Simulation summary

crystal & theory & remark & ε∞ & ε(0) \\
\hline
ZrO2-SiO2-TeO2 glass (32 mol% ZrO2 and 17 mol% SiO2, balance TeO2) & r2SCAN+rVV10 & a learned potential made the glass & 4.07 & 15.8 \\